First-principles data

1. ZrHfN2 [P-6m2]: MACE-MPA-0 (machine-learned potential) bulk modulus 249 GPa
2. cubic MgZnCo4O8 [F-43m, No. 216]: SevenNet-0+D3(BJ) (machine-learned potential) bulk modulus 279 GPa
3. tetragonal SiMoN2 [P4/mmm, No. 123]: r2SCAN bulk modulus 252 GPa
4. rhombohedral Al3InO6 [R3, No. 146]: SevenNet-l3i5 (machine-learned potential) bulk modulus 202 GPa
5. rhombohedral Pb2ZrTiO6 [R3m, No. 160]: r2SCAN bulk modulus 130 GPa; vs experiment: PbZr0.5Ti0.5O3 (alloy): bulk modulus 76 GPa (ceramic, sample possibly porous)
6. tetragonal InGaAs2 [P-4m2, No. 115], at the lattice parameters of InGaSb2: PBEsol bulk modulus 17 GPa
7. monoclinic PtPd3SiGe3 [Pm, No. 6]: SevenNet-l3i5 (machine-learned potential) bulk modulus 125 GPa
8. TiNbMo2 [P2/m]: SevenNet-l3i5 (machine-learned potential) bulk modulus 178 GPa
9. rhombohedral Al3InGaN5 [R3m, No. 160]: SevenNet-l3i5 (machine-learned potential) bulk modulus 240 GPa
10. rhombohedral double perovskite Ba2BiSbO6: PBE (remark: doubtful: the cell is unstable against strain in DFT) bulk modulus 120 GPa
11. rhombohedral Zn2HfSnO6 [R3, No. 146]: MACE-MPA-0 (machine-learned potential) bulk modulus 131 GPa
12. tetragonal NbBi [I4_1md, No. 109]: LAK bulk modulus 99 GPa